Calculated properties

| compound | symmetry | system | observed | functional | remark | energy of formation [eV/atom] |
|---|---|---|---|---|---|---|
| NaAuCl2 | No. 123 | - | - | r2SCAN | - | -1.00 |
| FeCoPtNi | No. 47 | - | - | RPBE | - | -0.17 |
| LaAgOSe | P3m1 | - | - | PBE | - | -1.65 |
| AlB5N6 | No. 189 | - | - | PBE+D3(BJ) | - | -1.09 |
| cubic perovskite CaNbO3 | Pm-3m | - | - | PBEsol | - | -2.75 |
| ScB3N4 | No. 6 | - | - | rev-vdW-DF2 | - | -1.10 |
| GeSb2S2Te2 | Imm2 | - | - | PBE | - | -0.06 |
| Pb2ZrSnO6 | Pmm2 | - | - | r2SCAN | doubtful: it includes the strain energy of another functional's geometry | -2.22 |
| ReMoS2Se2 | No. 156 | - | - | optB88-vdW | - | -0.55 |
| HfTiZr2O8 | No. 121 | - | - | PBEsol | - | -3.42 |
| HgZn3S2Te2 | No. 156 | - | - | PBEsol | - | -0.40 |
| In3GaSe4 | No. 121 | - | - | r2SCAN | - | -0.57 |
| Pb2Si3C5 | No. 8 | - | - | PBEsol | doubtful: it includes the strain energy of another functional's geometry | 0.55 |
| TaRuNiAl | No. 99 | - | - | PET-OMat-S (machine-learned potential) | - | -0.46 |
| zinc metasilicate | No. 12 | - | ZnSiO3 (phase not stated): formation enthalpy = -2.612 eV/atom (298 K) | MACE-MPA-0 (machine-learned potential) | - | -2.20 |
| Na2PbCuBr6 | No. 225 | - | - | PBEsol | - | -0.95 |
| CuIn5S8 thiospinel | - | - | - | PBEsol | - | -0.57 |
| Mg4As2Se | No. 187 | - | - | optB88-vdW | - | -0.65 |
| Ti12Pb2TlSn | P-6m2 | - | - | MACE-MPA-0 (machine-learned potential) | - | -0.11 |
| In2GaAlO6 | No. 146 | - | - | PBEsol+D3(BJ) | doubtful: it includes the strain energy of another functional's geometry | -2.05 |
| MoVB2 | I41md | - | - | PBE | - | -0.70 |
| ScC2 | P6/mmm | - | - | MACE-MPA-0 (machine-learned potential) | doubtful: it relaxed to a cell whose proportions differ from the given one's by over 8% | 0.21 |
| SnGe2C3 | No. 9 | Cc ordering | - | revPBE | doubtful: it includes the strain energy of another functional's geometry | 0.54 |
| TaMoS3Te | No. 156 | - | - | PBE+D3(BJ) | - | -0.90 |